Calculated properties

Task: estimate the PBE0-D3(BJ)//ωB97X-D3(BJ) result for the gas-phase dissociative electron attachment e⁻ + Sc(SMe)3 → Sc(SMe)2⁻ (rearranged) + SMe (remark: not checked against measurements).
Answer: thermochemical threshold energy at 0 K 2.80 eV

Task: estimate the PBE0-D3(BJ)//ωB97X-D3(BJ) result for the gas-phase dissociative electron attachment e⁻ + Ni(OH)(iPr-amd) → Ni(iPr-amd) + OH⁻ (iPr-amd: N,N'-diisopropylacetamidinato) (remark: not checked against measurements).
Answer: thermochemical threshold energy at 0 K 2.30 eV

Task: estimate the CCSD(T)//ωB97X-D3(BJ) result for electron-impact cracking of Cr(CO)4 gas to Cr(CO)3⁺ + CO + 2e⁻ (remark: a large triples correction).
Answer: thermochemical threshold energy at 0 K 7.88 eV

Task: estimate the PBE0-D3(BJ)//ωB97X-D3(BJ) result for the gas-phase ion-pair formation e⁻ + Fe(iPr-amd)2 → Fe(iPr-amd)⁺ + iPr-amd⁻ + e⁻ (iPr-amd: N,N'-diisopropylacetamidinato) (remark: not checked against measurements).
Answer: thermochemical threshold energy at 0 K 8.10 eV

Task: estimate the ωB97M-V//ωB97X-D3(BJ) result for the gas-phase ion-pair formation e⁻ + AsMe2(OSiMe3) → AsMe(OSiMe3)⁺ + CH3⁻ + e⁻ (remark: not checked against measurements).
Answer: thermochemical threshold energy at 0 K 9.73 eV

Task: estimate the PBE0-D3(BJ)//ωB97X-D3(BJ) result for the gas-phase dissociative electron attachment e⁻ + YCp2(SiH3) → YCp(SiH3) + Cp⁻ (remark: not checked against measurements).
Answer: thermochemical threshold energy at 0 K 2.89 eV

Task: estimate the PBE0-D3(BJ)//ωB97X-D3(BJ) result for the gas-phase dissociative ionization e⁻ + W(CO)5(SMe2) → W(CO)4(SMe2) + CO⁺ + 2 e⁻ (remark: not checked against measurements).
Answer: thermochemical threshold energy at 0 K 15.89 eV

Task: estimate the ωB97M-V//ωB97X-D3(BJ) result for the gas-phase dissociative ionization e⁻ + YEt2(NH2) → YEt2 + NH2⁺ + 2 e⁻ (remark: not checked against measurements).
Answer: thermochemical threshold energy at 0 K 15.46 eV

Task: estimate the PBE0-D3(BJ)//ωB97X-D3(BJ) result for the gas-phase dissociative ionization e⁻ + La(allyl)3 → La(allyl)2 + allyl⁺ + 2 e⁻ (remark: not checked against measurements).
Answer: thermochemical threshold energy at 0 K 11.05 eV

Q: What does CCSD(T)//ωB97X-D3(BJ) give for the gas-phase dissociative ionization e⁻ + TeMe(NEt2) → Te(NEt2)⁺ + CH3 + 2 e⁻ (remark: not checked against measurements; a ground state's spin is unsure)?
A: The thermochemical threshold energy at 0 K is 9.25 eV.

Task: estimate the B2GP-PLYP-D3(BJ)//ωB97X-D3(BJ) result for the gas-phase dissociative ionization e⁻ + Pt(MeCp)HMe2 → Pt(MeCp)HMe⁺ + CH3 + 2 e⁻ (remark: not checked against measurements).
Answer: thermochemical threshold energy at 0 K 9.14 eV

Q: What does PBE0-D3(BJ)//ωB97X-D3(BJ) give for the gas-phase dissociative ionization e⁻ + TiPh(OMe)3 → TiPh(OMe)2 + OCH3⁺ (rearranged) + 2 e⁻ (remark: not checked against measurements)?
A: The thermochemical threshold energy at 0 K is 11.48 eV.

Task: estimate the CCSD(T)//ωB97X-D3(BJ) result for the gas-phase dissociative ionization e⁻ + SiF3(NHtBu) → SiF2(NHtBu) + F⁺ + 2 e⁻ (remark: not checked against measurements).
Answer: thermochemical threshold energy at 0 K 24.42 eV

Q: What does CCSD(T)//ωB97X-D3(BJ) give for the gas-phase dissociative ionization e⁻ + ZnEt2(NH3) → ZnEt2 + NH3⁺ + 2 e⁻ (remark: not checked against measurements)?
A: The thermochemical threshold energy at 0 K is 10.48 eV.

Task: estimate the B2GP-PLYP-D3(BJ)//ωB97X-D3(BJ) result for the gas-phase dissociative ionization e⁻ + SiCl3(NMe2) → SiCl3 + NMe2⁺ (rearranged) + 2 e⁻ (remark: not checked against measurements).
Answer: thermochemical threshold energy at 0 K 9.89 eV

Task: estimate the CCSD(T)//ωB97X-D3(BJ) result for the gas-phase ion-pair formation e⁻ + SbCl3(PMe3) → SbCl2(PMe3)⁺ + Cl⁻ + e⁻ (remark: not checked against measurements).
Answer: thermochemical threshold energy at 0 K 5.58 eV